{"compound": "K2MgBr4", "space_group": "I4/mmm", "method": "the Bethe-Salpeter equation (on r²SCAN's bands)", "BSE-calculated electron–hole binding energy of the lowest-lying spin-singlet exciton [eV]": 0.773, "energy separation from S_1 to the first bright excitonic state [meV]": 0.000, "splitting between the lowest singlet and the first non-dark singlet [meV]": 0.000, "total oscillator strength f_tot of the first bright exciton [per nm³]": 3.38, "f_osc (first bright exciton, optimal polarization) [per nm³]": 5.1, "ΔE_ST [meV]": 139.0}
{"compound": "beta-zirconium nitride chloride", "method": "the Bethe-Salpeter equation (on r²SCAN's bands)", "BSE-calculated electron–hole binding energy of the lowest-lying spin-singlet exciton [eV]": 0.425, "ΔE_ST [meV]": 41.0}